formula, symmetry, case, method, remark, E_vac − E_CBM [eV], experimental value
Ga2TeSe, R3m, "sheet, 3 layers", PBEsol+D3, doubtful, 3.9, -
Sb2Te3, -, sheet, WC, -, 4.4, -
Sn2PbGeSe4, -, free-standing 2D crystal, GGA-PBE, doubtful, 3.2, -
Y2O3, R-3c, "(0001) surface, 12.7 Å film", LDA, -, 1.3, Y2O3 (Ia-3): electron affinity = 1.84 eV
antifluorite Li2Se(111), Fm-3m, 10.3 Å film, PBE0@PBE, -, 0.9, -
tetragonal HfTiO4(100), I-4m2, 3.9 Å film, GGA-PBE, -, 3.6, -
Ga2SeS, -, free-standing 2D crystal, HSE06, -, 3.4, -
monoclinic LuGaO3(001), C2/m, 11.9 Å film, HSE06, -, 4.2, -
GeTe, -, "(11-20) surface slab, about 10 Å thick", r²SCAN, -, 4.2, -
Pb2SSe, P4mm, "(110) surface, 18.4 Å film", LDA, -, 3.8, -
Ga6Te3SeS2, -, sheet, HSE06@PBE, doubtful, 3.8, -
AuI, P42/ncm, "sheet, 3 layers", rVV10, -, 3.6, -